| compound | space group | case | theory | remark | result |
|---|---|---|---|---|---|
| Bi₅SbSe₂Te₇ | P1 | - | r2SCAN+D3(BJ) | - | unit-cell parameter a 4.311 Å; lattice parameter b 11.42 Å; unit-cell edge length c 11.48 Å |
| Ti₂Bi (100) surface | I4/mmm | film thickness 8.1 Å | DFT-HSE06 | doubtful: the cells may differ in a second way, such as a distortion that only some of them made, so their differences needn't come from the stated change | work function φ 4.0 eV |
| SmAgPb | Cmc21 | - | MACE-MPA-0 (machine-learned potential) | - | V/N 26 Å³/atom |
| ilmenite-type magnesium metasilicate | - | Ca on the Mg site (Ca_Mg), substitution level 1/8 | DFT-HSE06 | doubtful: it includes the strain energy of another functional's geometry | ΔE_sub 0.4 eV |